BaHfAs₂O₈ (space group P3̄) by SevenNet-0 (machine-learned potential) → lowest zone-centre optic mode frequency (negative when imaginary) 42.87 cm⁻¹
MoCu2 (space group C2/c) by DFT (PBEsol) → polycrystalline longitudinal elastic wave velocity vl 5.206 km s⁻¹, transverse acoustic velocity vT in polycrystalline form 2.106 km s⁻¹, Debye temperature ΘD from the average sound velocity 303.5 K
FeCo₂PdN (space group P4/mmm), under +2.25% shear between [110] and [001] by DFT (PBEsol) → net magnetic moment μ 1.19 Bohr magnetons per atom
GeSi₂ (space group P3m1), uniaxial strain ∥ [0001]: +1.2% by MS1 → E_strain 1.997 meV atom⁻¹, uniaxial stress (+ tensile, − compressive) 2.538 GPa
Zr2CuAs4 (space group P-4m2) by HSE12s+SOC → D(E) averaged from about 0.2 eV below to about 0.2 eV above EF 0.159 states/eV per atom
ZrHf2C2 (space group Immm) by SG4 → E_f -0.83 eV/atom
CaWO₄ (space group P2/c), (100)-plane biaxial strain: +0.8% by DFT (PBEsol) → lowest zone-centre optic mode frequency (negative when imaginary) 75.43 cm⁻¹, ⟨ε∞⟩ 4.207, directionally averaged long-wavelength refractive index 2.051 [lab value: unstrained CaWO4 (I41/a): electronic permittivity 3.4 (in the basal plane); unstrained CaWO4 (tetragonal, I41/a): refractive index 1.9263 (at 589 nm, 302 K)]
PdNi2Sn4 (space group R-3m) by r2SCAN meta-GGA → cell length a 4.153 Å, length of lattice vector c 26.81 Å, volumetric mass density 8.691 g/cc, average nearest-neighbor distance 2.619 Å, shortest center-to-vertex distance in the Pd coordination polyhedron 2.649 Å, longest Pd bond length in the first coordination shell 2.769 Å
Ni2B (space group I4/mcm), +2.4% uniaxial strain along [001] by r2SCAN meta-GGA → calculated energy gap 0.00 eV [lab value: unstrained Ni2B (I4/mcm): band gap 0 eV (metallic, no gap)]
GaAl₅P₆ (space group P4̄m2), pressurized to 4 GPa by evGW@r2SCAN → calculated energy gap 2.43 eV
Sc₃Co₂Ga (space group P4/mmm), -3.6% [001] uniaxial strain, lateral dimensions fixed by r2SCAN meta-GGA (remark: without LO-TO splitting) → ω_max(Γ) 299 cm⁻¹
LaYRhNi (space group Amm2) by DFT (PBEsol) → bulk modulus B0 82 GPa
KRhTe₂ (space group P3̄m1) by r2SCAN meta-GGA → hole effective mass mh* harmonically averaged over directions 0.652 m_0
CaMgTe2 (space group R-3m) by DFT (PBEsol) → lowest zone-centre optic mode frequency (negative when imaginary) 81.17 cm⁻¹, ⟨ε∞⟩ 7.674, directionally averaged long-wavelength refractive index 2.770, birefringence (ne − no) 0.013
InGaSTe (space group P3̄m1) by rVV10 (remark: without LO-TO splitting) → ω_max(Γ) 249 cm⁻¹
NaAgLiSb (space group P6₃mc) by r2SCAN meta-GGA → cell volume per atom 22.0 Å^3/atom
Rb₂PdAsP (space group P2₁/m), (001)-plane biaxial strain: -2.4% by DD-RSH-CAM → calculated minimum direct energy gap 2.227 eV
LaNbO₄ (space group P2/c) by r2SCAN meta-GGA → lowest zone-centre optic mode frequency (negative when imaginary) 109.5 cm⁻¹, ⟨ε∞⟩ 4.558, directionally averaged long-wavelength refractive index 2.135 [lab value: LaNbO4 (fergusonite, C2/c): refractive index 2.094 (single crystal, middle principal value)]
Al₆P₅As (space group P4̄m2) by SOGGA11 → transverse acoustic velocity vT in polycrystalline form 3.885 km s⁻¹, Debye temperature ΘD from the average sound velocity 470.3 K
TiCu₂Al (space group Fm3̄m), (110)-plane biaxial strain: -1% by r2SCAN meta-GGA → D(E) averaged from about 0.2 eV below to about 0.2 eV above EF 0.393 states/eV per atom, ⟨vF⟩ 5.372 10⁵ m/s, E_strain 2.556 meV atom⁻¹, mean in-plane normal stress in the tension-positive convention -3.164 GPa
Ir₂CuZn (space group C2/m) by RPA@PBEsol (remark: doubtful: it includes the strain energy of another functional's geometry) → E_f -0.06 eV/atom
In₂Ga₂BAs₅ (space group I4̄m2) by DFT-LDA → cell volume per atom 22.2 Å^3/atom
YRu₂SiP (space group I4mm) by HISS → calculated energy gap 0.00 eV
Ba₂CaZnO₄ (space group Cmmm) by r2SCAN+D4 → electron effective mass 0.36 m_0